Computed values

With DFT-r2SCAN, we obtain for Nb5Ta6W (Immm) a nearest neighbours (Ta–W) of 2.81 Å and a nearest neighbours (Ta–Nb) of 2.83 Å.